First-principles data

formula	symmetry	theory	remark	ΔH_mix relative to Rb₄MoS₄ (P4̄3m) and Rb₄MoSe₄ (P4̄3m) [meV/atom]
orthorhombic MoRb₄Se₂S₂	Cmm2	GGA-PBEsol	doubtful: it includes the strain energy of another functional's geometry	0.485